Computed values

At the DFT-HSE06 level, the (110) surface of Li2FeSiO4 (space group Pmn21) (ending in Fe over O, from the bulk band edges) shows an ionisation energy of 4.70 eV.

At the DFT-HSE06 level, an Ag5Ba2S6Y(10-1) slab (space group No. 12) (Ag termination above Ag, from the bulk band edges) shows an ionisation energy of 4.98 eV.

At the DFT-r2SCAN level, the (11-1) surface of K2AgF4 (space group P21/c) (ending in KF over F, F, KF and 2 Ag, from the bulk band edges) shows an ionisation energy of 5.69 eV.

At the DFT-HSE06 level, the (101) surface of AgCuIn2Se4 (space group I-4) (ending in Se over In, from the bulk band edges) shows an ionisation energy of 5.84 eV.

According to DFT-r2SCAN, a Ba2Ge(010) slab (space group No. 62) (Ba2Ge termination above Ba2Ge, from the bulk band edges) has an ionisation energy of 2.24 eV.

According to DFT-HSE06, the (010) surface of SnGeS3 (space group P21/c) (ending in S over Sn, from the bulk band edges) has an ionisation energy of 5.89 eV.

According to DFT-HSE06, the (001) surface plane of VO(PO4) (vanadium oxyphosphate) (space group No. 85) (O termination above 4 O, from the bulk band edges) has an ionisation energy of 8.72 eV.

According to r2SCAN+rVV10, a BiOS(112) slab (space group No. 139) (Bi termination above S, from the bulk band edges) has an ionisation energy of 4.57 eV.

According to DFT-HSE06, a double perovskite Ba2O6SbY(100) slab (space group No. 225) (O termination above 2 Ba, from the bulk band edges) has an ionisation energy of 5.05 eV.

At the DFT-HSE06 level, the (001) surface of SnIrS (space group P21/c) (ending in S over Sn, from the bulk band edges) shows an ionisation energy of 4.83 eV.

At the DFT-HSE06 level, a Bi2Mg2Sr(0001) slab (space group No. 164) (Mg termination above Bi, from the bulk band edges) shows an ionisation energy of 3.94 eV.

At the DFT-HSE06 level, a C6Cs2FeN6Rb(001) slab (space group No. 14) (N (out of CsN) termination above Cs (out of CsN) and C, from the bulk band edges) shows an ionisation energy of 6.85 eV.

At the DFT-HSE06 level, a CuNi2O8P2(011) slab (space group No. 14) (Ni termination above a half-occupied layer of O and O, from the bulk band edges) shows an ionisation energy of 7.52 eV.

At the DFT-r2SCAN level, a S3SnSr(101) slab (space group No. 62) (S termination above Sr, from the bulk band edges) shows an ionisation energy of 5.88 eV.

At the r2SCAN+rVV10 level, a Cs4O3Pb(100) slab (space group No. 4) (Cs termination above Cs and O, from the bulk band edges) shows an ionisation energy of 1.83 eV.

At the DFT-r2SCAN level, a CrLa3N5(112) slab (space group No. 140) (a half-occupied layer of La termination above N, from the bulk band edges) shows an ionisation energy of 1.96 eV.

According to r2SCAN+rVV10, an As2BaIn2(10-1) slab (space group No. 10) (In termination above In and In, from the bulk band edges) has an ionisation energy of 4.43 eV.

At the DFT-r2SCAN level, an AgS4YZr(001) slab (space group No. 74) (Ag termination above 2 S, from the bulk band edges) shows an ionisation energy of 5.42 eV.

According to DFT-r2SCAN, the (010) surface of orthorhombic CaHfO3 (space group Pnma) (ending in O over Hf, from the bulk band edges) has an ionisation energy of 6.38 eV.

At the DFT-r2SCAN level, an AlGa3N4(10-1) slab (space group No. 8) (GaAlN2 termination above Ga2N2, from the bulk band edges) shows an ionisation energy of 6.00 eV.

According to DFT-HSE06, an O8SnZr3(001) slab (space group No. 121) (2 O termination above ZrSn, from the bulk band edges) has an ionisation energy of 8.54 eV.

According to DFT-HSE06, an aluminate sodalite Al6Cd4O12Te(100) slab (a half-occupied layer of Al termination above 2 Cd, from the bulk band edges) has an ionisation energy of 8.25 eV.

At the r2SCAN+rVV10 level, a CdTe2Zn(30-1) slab (space group No. 8) (ZnTe (out of CdTe2Zn) termination above CdTe2Zn, from the bulk band edges) shows an ionisation energy of 5.45 eV.

According to DFT-HSE06, the (11-20) surface of SrTiSi3O9 (space group P-6c2) (ending in O over half a plane of Si2O6, Si and 2 O, from the bulk band edges) has an ionisation energy of 10.60 eV.

At the DFT-r2SCAN level, a layered perovskite calcium pyroniobate(10-1) slab (space group No. 4) (O termination above O and Ca, from the bulk band edges) shows an ionisation energy of 6.98 eV.

At the DFT-r2SCAN level, the (110) surface plane of podlesnoite (BaC2Ca2F2O6) (a half-occupied layer of Ba termination above 2 O, from the bulk band edges) shows an ionisation energy of 5.42 eV.

At the DFT-r2SCAN level, a stillwellite-type barium borophosphate(21-30) slab (O termination above a half-occupied layer of O, BaP (out of Ba2BP2O2), O (out of 3 O), O (out of BO2), O, a half-occupied layer of O, BaBP (out of Ba2BP2O2), BO2, O, 3 O, O, BO (out of BO2) and BaP, from the bulk band edges) shows an ionisation energy of 7.00 eV.

According to DFT-HSE06, the (101) surface of Bi2Cu2O2TeS (space group P4mm) (ending in Te over O, from the bulk band edges) has an ionisation energy of 5.20 eV.

At the DFT-r2SCAN level, a CaO8Zn7(11-20) slab (space group No. 156) (CaZn3O4 termination above O, from the bulk band edges) shows an ionisation energy of 5.10 eV.

According to DFT-r2SCAN, a Ba3Mo4O16Sr(001) slab (space group No. 1) (Sr termination above O, from the bulk band edges) has an ionisation energy of 6.28 eV.

According to DFT-HSE06, a Cd2Mg2Se3Te(101) slab (space group No. 5) (Mg termination above Cd2TeSe3, from the bulk band edges) has an ionisation energy of 6.40 eV.

According to DFT-HSE06, the (001) surface of BaCoN3 (space group C2/m) (ending in N over N and Ba, from the bulk band edges) has an ionisation energy of 4.51 eV.